Relaxed structures from a DFT study of the C vacancy at the 30° Shockley partial in C (Fd-3m)

They can include metastable forms and reference structures, such as a clean host or a free molecule. Learned potentials proposed many of the starting structures, and made any amorphous part.

The defect in the dipole's cell (C575, charge +2), relaxed in r2SCAN:
575
Lattice="13.4648 -12.3769 0.6472 12.7765 12.3769 -0.4994 0 0 10.0687" pbc="T T T"
C 7.856 5.92 -0.177
C 10.813 3.853 -0.057
C 16.622 4.38 -0.073
C 12.255 5.91 -0.055
C 16.611 5.912 -0.086
C 9.326 6.433 -0.114
C 13.71 6.421 -0.051
C 18.056 6.428 -0.13
C 9.338 7.989 -0.098
C 9.403 1.783 -0.022
C 13.777 1.8 0.016
C 10.85 2.31 -0.015
C 15.213 2.32 -0.005
C 15.182 3.859 -0.041
C 12.267 4.368 -0.044
C 13.717 7.961 -0.038
C 10.813 8.49 -0.049
C 15.168 8.47 -0.046
C 10.851 10.033 -0.001
C 15.19 10.009 -0.011
C 12.324 10.546 0.024
C 8.116 -0.292 0.134
C 12.4 -0.262 0.089
C 9.509 0.238 0.078
C 13.835 0.257 0.072
C 8.142 -1.854 0.206
C 16.841 -1.787 0.184
C 18.381 -4.361 0.313
C 6.736 -3.943 0.311
C 6.734 -2.455 0.302
C 5.28 -4.431 0.372
C 19.853 -3.83 0.382
C 19.855 -2.253 0.374
C 3.849 -1.861 0.465
C 21.372 -1.767 0.599
C 3.881 -0.283 0.556
C 2.499 0.251 0.619
C 25.869 -0.264 0.749
C 2.626 1.815 0.739
C 24.446 0.271 0.786
C 4.128 2.316 0.803
C 21.49 -0.217 0.854
C 4.16 3.863 0.864
C 21.665 2.39 0.992
C 21.683 3.914 1.008
C 5.643 4.358 0.978
C 7.12 6.445 1.045
C 20.23 1.904 1.123
C 8.607 3.843 1.139
C 18.785 4.413 1.114
C 18.783 5.933 1.106
C 6.024 -0.437 1.2
C 7.182 1.745 1.155
C 8.639 2.295 1.188
C 17.372 2.343 1.213
C 13.004 3.854 1.226
C 17.35 3.879 1.176
C 10.07 4.366 1.178
C 14.45 4.37 1.217
C 10.061 5.915 1.165
C 14.437 5.908 1.205
C 11.525 6.425 1.197
C 15.885 6.421 1.185
C 11.537 7.97 1.212
C 15.888 7.954 1.193
C 12.999 8.48 1.23
C 14.573 -0.257 1.345
C 18.884 -0.214 1.341
C 11.661 0.252 1.338
C 15.999 0.268 1.326
C 11.595 1.795 1.27
C 15.946 1.812 1.26
C 13.038 2.314 1.263
C 13.033 10.023 1.271
C 14.49 10.536 1.274
C 11.746 -10.541 1.379
C 13.204 -10.027 1.381
C 13.238 -8.484 1.427
C 14.702 -7.974 1.445
C 13.236 -3.859 1.444
C 13.2 -2.318 1.413
C 10.29 -1.815 1.42
C 14.643 -1.8 1.408
C 10.229 -0.271 1.363
C 7.346 0.203 1.352
C 10.351 -7.957 1.468
C 10.354 -6.425 1.48
C 14.713 -6.43 1.466
C 11.802 -5.912 1.46
C 16.177 -5.92 1.499
C 11.789 -4.374 1.453
C 16.168 -4.372 1.491
C 8.887 -3.881 1.496
C 17.631 -3.851 1.532
C 8.862 -2.344 1.465
C 17.599 -2.304 1.49
C 6.008 -1.91 1.549
C 19.054 -1.753 1.523
C 20.206 0.432 1.468
C 19.118 -6.452 1.621
C 7.456 -5.934 1.56
C 7.451 -4.415 1.556
C 20.595 -4.365 1.687
C 4.556 -3.918 1.655
C 4.571 -2.394 1.67
C 22.077 -3.869 1.794
C 22.112 -2.322 1.85
C 4.734 0.213 1.792
C 23.611 -1.82 1.91
C 1.78 -0.272 1.857
C 0.361 0.26 1.891
C 23.736 -0.256 2.023
C 22.356 0.28 2.081
C 4.862 1.764 2.058
C 22.392 1.857 2.189
C 6.385 2.247 2.304
C 6.384 3.823 2.287
C 20.96 4.427 2.289
C 7.856 5.918 2.34
C 19.505 2.454 2.362
C 19.504 3.94 2.355
C 7.858 4.354 2.357
C 16.622 4.383 2.444
C 16.612 5.914 2.432
C 9.327 6.43 2.405
C 18.057 6.432 2.389
C 9.34 7.982 2.42
C 18.12 0.288 2.548
C 9.395 1.782 2.498
C 13.78 1.8 2.536
C 18.098 1.85 2.469
C 10.847 2.308 2.504
C 15.215 2.322 2.513
C 10.812 3.852 2.462
C 15.183 3.86 2.478
C 12.267 4.368 2.474
C 12.256 5.91 2.463
C 13.711 6.422 2.467
C 13.719 7.963 2.48
C 10.815 8.487 2.47
C 15.173 8.472 2.471
C 10.854 10.03 2.517
C 15.203 10.014 2.505
C 12.325 10.545 2.545
C 13.911 -10.55 2.626
C 12.407 -0.261 2.609
C 16.73 -0.244 2.606
C 9.47 0.24 2.609
C 13.84 0.258 2.592
C 11.049 -10.012 2.664
C 15.384 -10.036 2.652
C 11.072 -8.473 2.705
C 15.423 -8.493 2.705
C 12.522 -7.964 2.697
C 12.529 -6.425 2.714
C 13.984 -5.914 2.719
C 9.618 -4.385 2.743
C 13.972 -4.372 2.713
C 11.059 -3.863 2.712
C 15.426 -3.858 2.727
C 11.027 -2.324 2.681
C 15.39 -2.316 2.691
C 8.119 -1.835 2.728
C 12.464 -1.804 2.66
C 16.836 -1.79 2.7
C 8.025 -0.301 2.662
C 16.899 -7.989 2.755
C 8.185 -6.434 2.794
C 16.911 -6.437 2.776
C 9.63 -5.916 2.751
C 18.383 -5.926 2.843
C 18.382 -4.363 2.828
C 6.717 -3.898 2.833
C 6.701 -2.353 2.824
C 5.277 -4.42 2.892
C 19.857 -3.835 2.896
C 19.862 -2.267 2.878
C 3.884 -1.86 2.981
C 21.399 -1.783 3.095
C 3.987 -0.303 3.063
C 2.546 0.245 3.12
C 20.275 0.431 3.177
C 25.87 -0.264 3.279
C 21.592 -0.227 3.292
C 24.456 0.269 3.309
C 2.638 1.81 3.251
C 4.133 2.308 3.316
C 4.163 3.86 3.378
C 20.262 1.906 3.533
C 21.683 2.4 3.481
C 21.691 3.918 3.516
C 5.644 4.356 3.494
C 18.788 4.416 3.635
C 18.784 5.933 3.632
C 7.121 6.444 3.562
C 7.16 1.738 3.683
C 8.632 2.289 3.708
C 17.378 2.346 3.727
C 8.603 3.841 3.658
C 13.005 3.854 3.744
C 17.354 3.88 3.698
C 10.069 4.364 3.697
C 14.451 4.37 3.735
C 10.061 5.913 3.684
C 14.438 5.907 3.723
C 11.525 6.424 3.715
C 15.884 6.42 3.704
C 11.537 7.969 3.73
C 15.887 7.951 3.713
C 13 8.479 3.748
C 18.976 -0.206 3.772
C 11.665 0.252 3.848
C 16.015 0.269 3.846
C 11.597 1.796 3.786
C 15.953 1.81 3.782
C 13.04 2.313 3.78
C 13.034 10.022 3.787
C 14.493 10.536 3.789
C 11.751 -10.54 3.896
C 13.206 -10.025 3.9
C 13.239 -8.483 3.945
C 13.203 -2.317 3.932
C 10.291 -1.814 3.932
C 14.648 -1.8 3.928
C 10.236 -0.27 3.872
C 14.583 -0.257 3.873
C 7.27 0.201 3.937
C 10.355 -7.953 3.982
C 14.702 -7.973 3.963
C 10.357 -6.423 3.996
C 14.714 -6.428 3.984
C 11.804 -5.91 3.978
C 16.179 -5.918 4.016
C 11.79 -4.373 3.971
C 16.171 -4.369 4.007
C 8.888 -3.881 4.008
C 13.237 -3.858 3.962
C 17.637 -3.847 4.047
C 8.864 -2.344 3.977
C 17.611 -2.296 4.002
C 19.081 -1.746 4.025
C 19.118 -6.453 4.137
C 7.458 -5.934 4.069
C 7.452 -4.416 4.063
C 20.595 -4.367 4.203
C 4.553 -3.922 4.18
C 4.561 -2.401 4.207
C 5.982 -1.906 4.16
C 22.077 -3.871 4.31
C 22.11 -2.325 4.359
C 23.605 -1.819 4.428
C 1.79 -0.273 4.367
C 4.656 0.218 4.376
C 0.369 0.259 4.401
C 5.968 -0.434 4.524
C 23.708 -0.254 4.546
C 22.298 0.294 4.58
C 4.841 1.774 4.588
C 22.372 1.854 4.698
C 6.377 2.259 4.825
C 6.381 3.827 4.806
C 20.966 4.42 4.803
C 19.538 2.372 4.85
C 19.528 3.899 4.866
C 7.857 4.356 4.875
C 7.855 5.92 4.858
C 9.326 6.432 4.924
C 18.057 6.427 4.908
C 9.338 7.987 4.938
C 18.234 0.316 5.033
C 9.403 1.783 5.013
C 18.132 1.833 4.983
C 10.85 2.31 5.02
C 15.219 2.319 5.032
C 10.813 3.853 4.979
C 15.185 3.858 4.996
C 12.267 4.368 4.992
C 16.624 4.379 4.963
C 12.256 5.91 4.981
C 16.612 5.911 4.951
C 13.71 6.421 4.985
C 13.717 7.961 4.998
C 10.813 8.489 4.988
C 15.168 8.47 4.99
C 10.85 10.032 5.033
C 15.19 10.009 5.025
C 13.914 -10.551 5.141
C 12.404 -0.262 5.127
C 16.792 -0.248 5.122
C 9.509 0.238 5.113
C 13.842 0.257 5.11
C 13.782 1.799 5.054
C 12.325 10.546 5.062
C 11.042 -10.015 5.18
C 15.387 -10.037 5.168
C 11.069 -8.475 5.221
C 15.424 -8.493 5.22
C 12.521 -7.965 5.214
C 12.529 -6.425 5.231
C 13.985 -5.913 5.237
C 13.974 -4.371 5.23
C 11.057 -3.863 5.229
C 15.431 -3.855 5.244
C 11.025 -2.323 5.198
C 15.4 -2.312 5.208
C 8.142 -1.854 5.241
C 12.463 -1.804 5.177
C 16.859 -1.787 5.217
C 8.116 -0.292 5.169
C 16.9 -7.991 5.272
C 8.184 -6.434 5.31
C 16.912 -6.437 5.292
C 9.629 -5.916 5.268
C 9.616 -4.384 5.26
C 18.382 -4.363 5.345
C 6.736 -3.943 5.346
C 6.734 -2.455 5.338
C 18.383 -5.926 5.36
C 5.281 -4.431 5.41
C 19.855 -3.835 5.412
C 19.861 -2.265 5.394
C 3.849 -1.861 5.501
C 21.376 -1.786 5.598
C 3.882 -0.283 5.593
C 2.499 0.25 5.655
C 25.871 -0.265 5.794
C 21.496 -0.245 5.761
C 24.446 0.271 5.822
C 2.626 1.815 5.775
C 4.128 2.316 5.838
C 4.16 3.863 5.899
C 21.68 2.391 6.004
C 21.686 3.912 6.035
C 5.643 4.358 6.013
C 20.263 0.423 6.123
C 20.266 1.873 6.119
C 18.795 4.394 6.149
C 18.787 5.924 6.146
C 7.12 6.446 6.081
C 6.024 -0.437 6.235
C 7.182 1.745 6.19
C 8.638 2.295 6.223
C 17.39 2.331 6.25
C 8.607 3.844 6.174
C 17.359 3.87 6.212
C 10.07 4.366 6.214
C 10.06 5.916 6.201
C 14.438 5.907 6.24
C 11.524 6.426 6.232
C 15.886 6.42 6.22
C 11.534 7.971 6.248
C 15.888 7.953 6.228
C 11.596 1.795 6.304
C 15.962 1.807 6.294
C 13.04 2.313 6.297
C 13.005 3.854 6.261
C 14.451 4.369 6.252
C 12.998 8.48 6.266
C 13.03 10.023 6.307
C 14.488 10.537 6.31
C 11.745 -10.541 6.412
C 13.204 -10.027 6.417
C 13.204 -2.317 6.447
C 14.652 -1.799 6.442
C 10.229 -0.272 6.398
C 14.593 -0.259 6.382
C 19.005 -0.23 6.423
C 7.346 0.203 6.386
C 11.662 0.252 6.372
C 16.039 0.267 6.359
C 13.238 -8.484 6.462
C 10.353 -7.958 6.5
C 14.702 -7.974 6.48
C 10.355 -6.426 6.513
C 14.714 -6.429 6.501
C 11.803 -5.912 6.495
C 16.179 -5.918 6.533
C 11.79 -4.374 6.487
C 16.172 -4.369 6.525
C 8.887 -3.883 6.531
C 13.238 -3.858 6.478
C 8.861 -2.345 6.5
C 17.614 -2.299 6.524
C 10.29 -1.815 6.454
C 7.458 -5.939 6.594
C 7.451 -4.417 6.591
C 17.638 -3.848 6.566
C 6.008 -1.91 6.584
C 19.09 -1.761 6.568
C 19.117 -6.451 6.656
C 20.592 -4.361 6.723
C 4.557 -3.918 6.691
C 4.571 -2.394 6.705
C 22.07 -3.861 6.83
C 4.734 0.213 6.827
C 22.099 -2.306 6.877
C 23.597 -1.811 6.943
C 1.778 -0.272 6.894
C 0.356 0.259 6.928
C 23.705 -0.255 7.049
C 22.273 0.319 7.135
C 4.863 1.765 7.093
C 22.372 1.861 7.229
C 6.385 2.247 7.338
C 6.384 3.823 7.321
C 20.962 4.411 7.325
C 19.527 2.36 7.419
C 19.519 3.91 7.391
C 7.858 4.355 7.392
C 7.855 5.921 7.376
C 9.324 6.434 7.44
C 18.059 6.427 7.423
C 9.394 1.782 7.532
C 18.116 1.831 7.513
C 10.846 2.308 7.538
C 15.22 2.317 7.546
C 10.811 3.852 7.496
C 15.186 3.858 7.511
C 12.267 4.367 7.508
C 16.627 4.377 7.479
C 12.255 5.91 7.497
C 16.613 5.911 7.466
C 13.711 6.422 7.501
C 9.334 7.992 7.456
C 13.719 7.963 7.514
C 10.809 8.492 7.505
C 15.173 8.472 7.505
C 15.202 10.014 7.539
C 12.409 -0.261 7.64
C 16.766 -0.25 7.646
C 9.47 0.24 7.643
C 13.845 0.256 7.622
C 18.227 0.296 7.631
C 13.783 1.799 7.568
C 10.842 10.037 7.553
C 12.316 10.547 7.579
C 13.908 -10.55 7.662
C 11.04 -10.014 7.7
C 15.383 -10.036 7.687
C 11.067 -8.475 7.74
C 15.422 -8.492 7.74
C 12.52 -7.966 7.732
C 12.528 -6.426 7.748
C 13.972 -4.372 7.747
C 11.058 -3.865 7.746
C 11.027 -2.325 7.714
C 15.393 -2.314 7.723
C 12.464 -1.805 7.693
C 16.851 -1.788 7.736
C 8.024 -0.301 7.697
C 16.899 -7.989 7.79
C 8.184 -6.44 7.828
C 16.911 -6.436 7.81
C 9.629 -5.921 7.786
C 13.984 -5.914 7.754
C 9.618 -4.387 7.777
C 15.43 -3.856 7.761
C 8.119 -1.836 7.763
C 18.383 -5.925 7.878
C 5.278 -4.422 7.926
C 18.381 -4.36 7.864
C 6.717 -3.9 7.867
C 19.856 -3.83 7.937
C 6.701 -2.354 7.858
C 19.852 -2.259 7.918
C 3.883 -1.86 8.015
C 21.371 -1.741 8.132
C 3.986 -0.302 8.097
C 2.546 0.245 8.154
C 25.853 -0.264 8.311
C 21.571 -0.218 8.325
C 24.42 0.274 8.348
C 2.637 1.81 8.286
C 4.133 2.309 8.35
C 4.163 3.86 8.413
C 21.658 2.368 8.535
C 5.644 4.357 8.529
C 20.242 1.956 8.633
C 21.678 3.92 8.559
C 7.12 6.446 8.598
C 7.16 1.738 8.717
C 8.632 2.289 8.742
C 8.603 3.841 8.692
C 17.354 3.873 8.731
C 10.068 4.365 8.73
C 18.792 4.397 8.671
C 10.06 5.915 8.717
C 18.785 5.926 8.661
C 11.524 6.426 8.748
C 15.884 6.419 8.736
C 15.886 7.951 8.746
C 11.597 1.795 8.819
C 15.952 1.808 8.813
C 13.039 2.313 8.812
C 17.38 2.334 8.771
C 13.004 3.854 8.777
C 14.45 4.369 8.767
C 14.437 5.907 8.756
C 11.535 7.971 8.763
C 12.999 8.48 8.781
C 13.032 10.023 8.82
C 14.491 10.537 8.822
C 11.736 -10.541 8.935
C 13.199 -10.027 8.935
C 10.236 -0.27 8.904
C 14.579 -0.258 8.898
C 18.846 -0.235 8.92
C 11.665 0.252 8.88
C 16.016 0.264 8.88
C 13.236 -8.484 8.98
C 10.35 -7.963 9.02
C 14.701 -7.973 8.998
C 10.352 -6.426 9.032
C 14.712 -6.428 9.018
C 11.802 -5.914 9.012
C 11.788 -4.375 9.004
C 16.168 -4.366 9.042
C 8.888 -3.883 9.041
C 13.236 -3.859 8.996
C 8.863 -2.345 9.011
C 13.2 -2.318 8.964
C 17.59 -2.291 9.039
C 10.291 -1.815 8.966
C 14.646 -1.8 8.959
C 7.271 0.201 8.971
C 7.457 -5.94 9.103
C 16.179 -5.917 9.051
C 7.451 -4.418 9.097
C 17.641 -3.845 9.084
C 19.113 -1.717 9.085
C 19.118 -6.452 9.172
C 20.592 -4.361 9.241
C 4.552 -3.922 9.212
C 4.561 -2.401 9.24
C 5.982 -1.906 9.194
C 22.068 -3.857 9.345
C 22.097 -2.298 9.41
C 1.787 -0.273 9.397
C 4.656 0.219 9.41
C 0.363 0.26 9.432
C 23.591 -1.811 9.468
C 5.969 -0.434 9.558
C 23.67 -0.252 9.583
C 22.195 0.309 9.644
C 4.841 1.774 9.621
C 22.35 1.855 9.753
C 6.381 3.827 9.839
C 20.96 4.416 9.844
C 6.377 2.259 9.859
C 19.532 2.335 9.925
C 19.52 3.905 9.906
C 7.857 4.356 9.909
C 18.107 1.832 10.026
C 18.188 0.289 10.121
C 13.912 -10.551 10.175
C 11.03 -10.019 10.221
C 15.386 -10.037 10.201
C 12.518 -7.968 10.249
C 11.024 -2.324 10.232
C 15.386 -2.316 10.241
C 12.461 -1.805 10.21
C 16.734 -0.25 10.159
C 11.064 -8.478 10.259
C 15.424 -8.493 10.254
C 16.899 -7.991 10.306
C 8.181 -6.433 10.347
C 12.527 -6.427 10.266
C 16.911 -6.437 10.327
C 9.627 -5.918 10.303
C 13.983 -5.915 10.271
C 9.615 -4.385 10.294
C 13.97 -4.373 10.264
C 11.056 -3.864 10.263
C 15.427 -3.857 10.278
C 18.382 -5.926 10.394
